Sr2Pt5Au5 in Pmmm by r2SCAN → reflectivity for light of wavelength 450 nm 54 %, reflectivity for light of wavelength 550 nm 57 %, reflectivity for light of wavelength 633 nm 58 %, reflectivity for light of wavelength 650 nm 58 %
NbFe3B2 in Cmmm, no. 65 by r2SCAN → reflectivity for light of wavelength 450 nm 49 %, reflectivity for light of wavelength 550 nm 55 %, reflectivity for light of wavelength 633 nm 55 %, reflectivity for light of wavelength 650 nm 55 %
Sr2MgRhZn6 in R-3m, no. 166 by r2SCAN → reflectivity for light of wavelength 450 nm 50 %, reflectivity for light of wavelength 550 nm 60 %, reflectivity for light of wavelength 633 nm 72 %, reflectivity for light of wavelength 650 nm 72 %
CePuAl4 in F-43m, no. 216 by r2SCAN → reflectivity for light of wavelength 450 nm 56 %, reflectivity for light of wavelength 550 nm 54 %, reflectivity for light of wavelength 633 nm 56 %, reflectivity for light of wavelength 650 nm 56 %
BaSrCa2Ag4 in R-3m, no. 166 by r2SCAN → reflectivity for light of wavelength 450 nm 51 %, reflectivity for light of wavelength 550 nm 45 %, reflectivity for light of wavelength 633 nm 37 %, reflectivity for light of wavelength 650 nm 37 %
Y3Ir2 in P-3m1, no. 164 by r2SCAN → reflectivity for light of wavelength 450 nm 49 %, reflectivity for light of wavelength 550 nm 51 %, reflectivity for light of wavelength 633 nm 48 %, reflectivity for light of wavelength 650 nm 48 %
CaSc2Zn3 in P4/mmm, no. 123 by r2SCAN → reflectivity for light of wavelength 450 nm 47 %, reflectivity for light of wavelength 550 nm 46 %, reflectivity for light of wavelength 633 nm 47 %, reflectivity for light of wavelength 650 nm 49 %
LaMg2Au4Zn in R-3m, no. 166 by r2SCAN → reflectivity for light of wavelength 450 nm 68 %, reflectivity for light of wavelength 550 nm 62 %, reflectivity for light of wavelength 633 nm 66 %, reflectivity for light of wavelength 650 nm 67 %
Pd6Ag5Bi in Immm by r2SCAN → reflectivity for light of wavelength 450 nm 54 %, reflectivity for light of wavelength 550 nm 60 %, reflectivity for light of wavelength 633 nm 63 %, reflectivity for light of wavelength 650 nm 63 %
Ni2TaIn in P4/mmm, no. 123 by r2SCAN → reflectivity for light of wavelength 450 nm 49 %, reflectivity for light of wavelength 550 nm 48 %, reflectivity for light of wavelength 633 nm 43 %, reflectivity for light of wavelength 650 nm 43 %
Pd4Ag3Ga in I4/mmm, no. 139 by r2SCAN → reflectivity for light of wavelength 450 nm 54 %, reflectivity for light of wavelength 550 nm 59 %, reflectivity for light of wavelength 633 nm 62 %, reflectivity for light of wavelength 650 nm 62 %
TaZnGa2 in P4/mmm, no. 123 by r2SCAN → reflectivity for light of wavelength 450 nm 43 %, reflectivity for light of wavelength 550 nm 48 %, reflectivity for light of wavelength 633 nm 56 %, reflectivity for light of wavelength 650 nm 58 %
Ti3Ta2Nb7 in Immm, no. 71 by r2SCAN → reflectivity for light of wavelength 450 nm 50 %, reflectivity for light of wavelength 550 nm 49 %, reflectivity for light of wavelength 633 nm 57 %, reflectivity for light of wavelength 650 nm 60 %
Y2Rh2Ir3B4 in Fmmm, no. 69 by r2SCAN → reflectivity for light of wavelength 450 nm 43 %, reflectivity for light of wavelength 550 nm 52 %, reflectivity for light of wavelength 633 nm 54 %, reflectivity for light of wavelength 650 nm 54 %
MnCoRh2 in P4/mmm by r2SCAN → reflectivity for light of wavelength 450 nm 56 %, reflectivity for light of wavelength 550 nm 60 %, reflectivity for light of wavelength 633 nm 62 %, reflectivity for light of wavelength 650 nm 62 %
VCr2Ir3 in Cmmm, no. 65 by r2SCAN → reflectivity for light of wavelength 450 nm 64 %, reflectivity for light of wavelength 550 nm 64 %, reflectivity for light of wavelength 633 nm 64 %, reflectivity for light of wavelength 650 nm 63 %
Ag2Ga7 in P-31m by r2SCAN → reflectivity for light of wavelength 450 nm 84 %, reflectivity for light of wavelength 550 nm 84 %, reflectivity for light of wavelength 633 nm 83 %, reflectivity for light of wavelength 650 nm 83 %
CaPdAsO6 in P312, no. 149 by r2SCAN → reflectivity for light of wavelength 450 nm 23 %, reflectivity for light of wavelength 550 nm 17 %, reflectivity for light of wavelength 633 nm 14 %, reflectivity for light of wavelength 650 nm 13 %
Ca2RhIn6 in P-3m1, no. 164 by r2SCAN → reflectivity for light of wavelength 450 nm 55 %, reflectivity for light of wavelength 550 nm 57 %, reflectivity for light of wavelength 633 nm 65 %, reflectivity for light of wavelength 650 nm 68 %
Sc6CoAs2 in P-62m, no. 189 by r2SCAN → reflectivity for light of wavelength 450 nm 37 %, reflectivity for light of wavelength 550 nm 44 %, reflectivity for light of wavelength 633 nm 47 %, reflectivity for light of wavelength 650 nm 48 %
CaPd5Sb3 in Cmcm by r2SCAN → reflectivity for light of wavelength 450 nm 45 %, reflectivity for light of wavelength 550 nm 56 %, reflectivity for light of wavelength 633 nm 60 %, reflectivity for light of wavelength 650 nm 61 %
BaLaIn6 in Pmm2, no. 25 by r2SCAN → reflectivity for light of wavelength 450 nm 60 %, reflectivity for light of wavelength 550 nm 62 %, reflectivity for light of wavelength 633 nm 62 %, reflectivity for light of wavelength 650 nm 62 %
CaMg9Au2 in I41/amd, no. 141 by r2SCAN → reflectivity for light of wavelength 450 nm 74 %, reflectivity for light of wavelength 550 nm 75 %, reflectivity for light of wavelength 633 nm 78 %, reflectivity for light of wavelength 650 nm 79 %
NbSe3 (niobium triselenide) in P21/m, no. 11 by r2SCAN+rVV10 → reflectivity for light of wavelength 450 nm 36 %, reflectivity for light of wavelength 550 nm 33 %, reflectivity for light of wavelength 633 nm 41 %, reflectivity for light of wavelength 650 nm 42 %